First-principles data

We ran DFT (PBEsol) on Mn₂Ni₃ (C2/m, monoclinic) (remark: doubtful) and found that its net magnetization is 0.29 μ_B/atom.

We ran DFT (r2SCAN) on Au incorporated on the Co sublattice (AuCo) (site 1 of 4) in Co₄Si₅ (P2₁/m, monoclinic) (1 out of 16) and found that its substitution energy is 1.47 eV.

We ran SevenNet-l3i5 (machine-learned potential) on LiTl₂GaF₆ (P3̄m1, trigonal) and found that its volume per atom is 16.2 Å^3/atom.

We ran hybrid DFT (HSE06) on Ba incorporated on the K sublattice (BaK) in KNaSr₂Cl₆ (R3, rhombohedral) (1 out of 4) (remark: doubtful: it includes the strain energy of another functional's geometry) and found that its substitution energy is 1.11 eV.